{"compound": "orthorhombic NaTlBi4", "space_group": "No. 47", "method": "r²SCAN+rVV10", "ρ_calc [g/cm3]": 9.49, "ΔE vs. competing phases [meV atom⁻¹]": 43, "cohesive energy [eV/atom]": 2.36, "electronic density of states at the Fermi level N(EF) [per eV per atom]": 0.45}
{"compound": "monoclinic CaAgI3", "space_group": "No. 15", "method": "r²SCAN", "ρ_calc [g/cm3]": 4.43, "ΔE vs. competing phases [meV atom⁻¹]": 23, "cohesive energy [eV/atom]": 2.97}
{"compound": "hexagonal Cr3TiN4", "space_group": "No. 187", "method": "r²SCAN", "ρ_calc [g/cm3]": 6.44, "ΔE vs. competing phases [meV atom⁻¹]": 301, "cohesive energy [eV/atom]": 5.12, "electronic density of states at the Fermi level N(EF) [per eV per atom]": 0.36}
{"compound": "cubic Mg2PdSb", "space_group": "No. 225", "method": "r²SCAN", "ρ_calc [g/cm3]": 5.93, "cohesive energy [eV/atom]": 2.88, "electronic density of states at the Fermi level N(EF) [per eV per atom]": 0.344}
{"compound": "hexagonal Hf18Rh2Bi7", "space_group": "No. 189", "method": "r²SCAN", "ρ_calc [g/cm3]": 13.52, "ΔE vs. competing phases [meV atom⁻¹]": 25, "cohesive energy [eV/atom]": 5.58, "electronic density of states at the Fermi level N(EF) [per eV per atom]": 0.41}
{"compound": "orthorhombic BaSrGa3", "space_group": "No. 63", "method": "r²SCAN", "ρ_calc [g/cm3]": 4.84, "ΔE vs. competing phases [meV atom⁻¹]": 20, "cohesive energy [eV/atom]": 3.01, "electronic density of states at the Fermi level N(EF) [per eV per atom]": 0.69}
{"compound": "cubic Y6Al2CH", "space_group": "No. 225", "method": "r²SCAN", "ρ_calc [g/cm3]": 4.45, "ΔE vs. competing phases [meV atom⁻¹]": 61, "cohesive energy [eV/atom]": 4.61, "electronic density of states at the Fermi level N(EF) [per eV per atom]": 0.59}
{"compound": "trigonal Ni2MnCl6", "space_group": "No. 164", "method": "r²SCAN+U+rVV10", "ρ_calc [g/cm3]": 3.41, "ΔE vs. competing phases [meV atom⁻¹]": 11}
{"compound": "tetragonal PaSn4", "space_group": "No. 123", "method": "GGA-PBEsol", "ρ_calc [g/cm3]": 9.33, "ΔE vs. competing phases [meV atom⁻¹]": 29, "electronic density of states at the Fermi level N(EF) [per eV per atom]": 0.82}
{"compound": "tetragonal Rh4Zn2Ga3", "space_group": "No. 139", "method": "r²SCAN", "ρ_calc [g/cm3]": 10.28, "ΔE vs. competing phases [meV atom⁻¹]": 25, "cohesive energy [eV/atom]": 4.31, "electronic density of states at the Fermi level N(EF) [per eV per atom]": 0.23}
{"compound": "WC-type ZrS", "method": "r²SCAN+rVV10", "ρ_calc [g/cm3]": 5.76, "ΔE vs. competing phases [meV atom⁻¹]": -209, "cohesive energy [eV/atom]": 6.43, "electronic density of states at the Fermi level N(EF) [per eV per atom]": 0.07}
{"compound": "tetragonal Hf2Ir4InSn", "space_group": "No. 123", "method": "GGA-PBEsol", "ρ_calc [g/cm3]": 16.98, "ΔE vs. competing phases [meV atom⁻¹]": 35, "electronic density of states at the Fermi level N(EF) [per eV per atom]": 0.28}
{"compound": "tetragonal BaTeF", "space_group": "No. 129", "method": "r²SCAN", "ρ_calc [g/cm3]": 5.26, "ΔE vs. competing phases [meV atom⁻¹]": 137, "cohesive energy [eV/atom]": 4.39, "electronic density of states at the Fermi level N(EF) [per eV per atom]": 0.17}
{"compound": "monoclinic ThInSnSb", "space_group": "No. 11", "method": "r²SCAN", "ρ_calc [g/cm3]": 8.47, "ΔE vs. competing phases [meV atom⁻¹]": 42, "cohesive energy [eV/atom]": 4.09, "electronic density of states at the Fermi level N(EF) [per eV per atom]": 0.15}
{"compound": "rhombohedral (CF4)(NOF3)", "space_group": "No. 160", "method": "r²SCAN+rVV10", "ρ_calc [g/cm3]": 2.15, "ΔE vs. competing phases [meV atom⁻¹]": 12, "cohesive energy [eV/atom]": 3.43}
{"compound": "rhombohedral Mo8BS16Br3", "space_group": "No. 155", "method": "r²SCAN+rVV10", "ρ_calc [g/cm3]": 4.51, "ΔE vs. competing phases [meV atom⁻¹]": 7, "cohesive energy [eV/atom]": 4.78}
{"compound": "KBa3AgHgSb2", "space_group": "Pmm2", "method": "r²SCAN", "ρ_calc [g/cm3]": 5.75, "ΔE vs. competing phases [meV atom⁻¹]": 78, "cohesive energy [eV/atom]": 2.75}
{"compound": "hexagonal La3MoC3", "space_group": "No. 176", "method": "r²SCAN", "ρ_calc [g/cm3]": 6.04, "ΔE vs. competing phases [meV atom⁻¹]": 51, "cohesive energy [eV/atom]": 5.98, "electronic density of states at the Fermi level N(EF) [per eV per atom]": 0.16}
{"compound": "orthorhombic TaWNi2B2", "space_group": "No. 31", "method": "r²SCAN", "ρ_calc [g/cm3]": 13.27, "ΔE vs. competing phases [meV atom⁻¹]": 9, "cohesive energy [eV/atom]": 6.80, "electronic density of states at the Fermi level N(EF) [per eV per atom]": 0.50}
{"compound": "tetragonal Ca4Tm2Pb2CO", "space_group": "No. 123", "method": "revTPSS", "ρ_calc [g/cm3]": 6.86, "electronic density of states at the Fermi level N(EF) [per eV per atom]": 0.06}
{"compound": "cubic perovskite KOsO3", "method": "r²SCAN", "ρ_calc [g/cm3]": 7.81, "ΔE vs. competing phases [meV atom⁻¹]": 43, "cohesive energy [eV/atom]": 4.93}
{"compound": "monoclinic Cu3Ge15O26", "space_group": "No. 8", "method": "r²SCAN", "ρ_calc [g/cm3]": 6.20, "ΔE vs. competing phases [meV atom⁻¹]": 46, "cohesive energy [eV/atom]": 4.83, "electronic density of states at the Fermi level N(EF) [per eV per atom]": 0.04}
{"compound": "monoclinic Ni4SiB", "space_group": "No. 11", "method": "r²SCAN", "ρ_calc [g/cm3]": 7.71, "ΔE vs. competing phases [meV atom⁻¹]": 60, "cohesive energy [eV/atom]": 5.27, "electronic density of states at the Fermi level N(EF) [per eV per atom]": 0.32}
{"compound": "monoclinic ordered MnGe0.5Si0.5", "space_group": "No. 4", "method": "r²SCAN", "ρ_calc [g/cm3]": 6.92, "ΔE vs. competing phases [meV atom⁻¹]": 112, "cohesive energy [eV/atom]": 3.92, "electronic density of states at the Fermi level N(EF) [per eV per atom]": 0.35}
{"compound": "trigonal Ga2PSe", "space_group": "No. 164", "method": "r²SCAN+rVV10", "ρ_calc [g/cm3]": 4.61, "ΔE vs. competing phases [meV atom⁻¹]": 30, "cohesive energy [eV/atom]": 3.64}
{"compound": "rhombohedral Zr8Re", "space_group": "No. 148", "system": "no spin", "method": "r²SCAN", "ρ_calc [g/cm3]": 7.60, "cohesive energy [eV/atom]": 5.93, "electronic density of states at the Fermi level N(EF) [per eV per atom]": 1.19}
{"compound": "BaPdC2", "space_group": "P41", "method": "r²SCAN+rVV10", "ρ_calc [g/cm3]": 6.37, "ΔE vs. competing phases [meV atom⁻¹]": 154, "cohesive energy [eV/atom]": 5.72}
{"compound": "monoclinic AgGaOS", "space_group": "No. 14", "method": "r²SCAN", "ρ_calc [g/cm3]": 5.11, "ΔE vs. competing phases [meV atom⁻¹]": 103, "cohesive energy [eV/atom]": 3.89}
{"compound": "orthorhombic Tl2Ta3NbO11", "space_group": "No. 20", "method": "r²SCAN", "ρ_calc [g/cm3]": 9.28, "ΔE vs. competing phases [meV atom⁻¹]": 32, "cohesive energy [eV/atom]": 6.53}
{"compound": "tetragonal Li2BaS2", "space_group": "No. 139", "method": "r²SCAN+rVV10", "ρ_calc [g/cm3]": 3.57, "ΔE vs. competing phases [meV atom⁻¹]": 14, "cohesive energy [eV/atom]": 4.20}
{"compound": "TlMnIBr2", "space_group": "Pnma", "method": "HSEsol", "ρ_calc [g/cm3]": 5.95, "ΔE vs. competing phases [meV atom⁻¹]": 16}
{"compound": "orthorhombic W8N", "space_group": "No. 42", "method": "r²SCAN", "ρ_calc [g/cm3]": 18.69, "ΔE vs. competing phases [meV atom⁻¹]": 73, "cohesive energy [eV/atom]": 7.65, "electronic density of states at the Fermi level N(EF) [per eV per atom]": 0.45}